Formula; Symmetry; Method; Result
LuSc₃N₄; P6̄m2; SevenNet-0 (machine-learned potential); "shear modulus (Hill average) 67.82 GPa; Young's modulus (Hill average) 178.1 GPa; elastic constant C11 217.8 GPa; elastic constant C12 151.1 GPa; elastic constant C13 88.35 GPa; elastic constant C33 343.3 GPa"
Cu₈SF₆; R3̄; PET-MAD-S 1.6 (machine-learned potential); "shear modulus (Hill average) 17.71 GPa; Young's modulus (Hill average) 48.71 GPa; elastic constant C11 81.19 GPa; elastic constant C12 47.83 GPa; elastic constant C13 62.67 GPa; elastic constant C33 84.46 GPa"
BaRuCoAs2; I-4m2; MACE-MPA-0 (machine-learned potential); "shear modulus (Hill average) 37.43 GPa; Young's modulus (Hill average) 96.88 GPa; elastic constant C11 135.7 GPa; elastic constant C12 55.24 GPa; elastic constant C13 60.36 GPa; elastic constant C33 92.93 GPa"
Hg3Sb2Br2; P-1; rVV10; "shear modulus (Hill average) 7.23 GPa; Young's modulus (Hill average) 18.99 GPa; Poisson's ratio (Hill average) 0.313"
Y₂NiAg; Amm2; PET-OMat-S (machine-learned potential); "shear modulus (Hill average) 23.08 GPa; Young's modulus (Hill average) 62.34 GPa; Poisson's ratio (Hill average) 0.351; longitudinal speed of sound in a polycrystal 3.981 km/s; transverse speed of sound in a polycrystal 1.908 km/s; elastic Debye temperature 226.1 K"
Pb₃S₂Se; P4/mmm; DFT-PBEsol; "shear modulus (Hill average) 31.17 GPa; Young's modulus (Hill average) 79.15 GPa; elastic constant C11 96.89 GPa; elastic constant C12 60.51 GPa; elastic constant C13 14.20 GPa; elastic constant C33 144.0 GPa"
La2AuZnSi2; P-6m2; SevenNet-0 (machine-learned potential); "shear modulus (Hill average) 21.56 GPa; Young's modulus (Hill average) 59.05 GPa; elastic constant C11 117.0 GPa; elastic constant C12 74.17 GPa; elastic constant C13 56.76 GPa; elastic constant C33 85.62 GPa"
Mg₃Ir₂RhGa₃; P6̄2m; PET-OMAD-S (machine-learned potential); "shear modulus (Hill average) 46.45 GPa; Young's modulus (Hill average) 124.1 GPa; elastic constant C11 206.6 GPa; elastic constant C12 110.5 GPa; elastic constant C13 101.5 GPa; elastic constant C33 134.1 GPa"
NiCuAs₂; P3̄m1; PET-OMat-S (machine-learned potential); "shear modulus (Hill average) 35.25 GPa; Young's modulus (Hill average) 95.57 GPa; elastic constant C11 157.6 GPa; elastic constant C12 94.45 GPa; elastic constant C13 74.27 GPa; elastic constant C33 191.3 GPa"
BaAuAlGe2; I4mm; MACE-MPA-0 (machine-learned potential); "shear modulus (Hill average) 22.55 GPa; Young's modulus (Hill average) 59.35 GPa; elastic constant C11 75.94 GPa; elastic constant C12 40.53 GPa; elastic constant C13 41.24 GPa; elastic constant C33 85.85 GPa"
Ga4CO4; I-4; SevenNet-l3i5+D3(BJ) (machine-learned potential); "shear modulus (Hill average) 42.04 GPa; Young's modulus (Hill average) 111.0 GPa; elastic constant C11 136.3 GPa; elastic constant C12 82.41 GPa; elastic constant C13 88.53 GPa; elastic constant C33 135.2 GPa"
MgYAu₂Hg₂; P3̄m1; PET-OMAD-S (machine-learned potential); "shear modulus (Hill average) 21.85 GPa; Young's modulus (Hill average) 60.38 GPa; elastic constant C11 149.9 GPa; elastic constant C12 113.5 GPa; elastic constant C13 42.12 GPa; elastic constant C33 109.0 GPa"